Computed values

compound  system  method  remark  energy relative to the preferred form with site symmetry m [eV]  ⟨dNN⟩ around W [angstrom]  d_min(W–NN) [angstrom]  longest W nearest-neighbor bond length [angstrom]  shift of W away from its nominal lattice site [angstrom]  M_tot per dopant [μ_B]
β-phase Ga2O3 (C2/m) at a doping level of 1.6×10²¹ cm⁻³ (W substituting for 4.17% of the Ga atoms)  periodic array of neutral dopants, site beside 6 O, at the undoped r2SCAN lattice, second-lowest competing form, moved to the site beside 4 O, site symmetry m  r2SCAN  not checked against measurements  1.41  1.944  1.888  1.977  0.49  1.99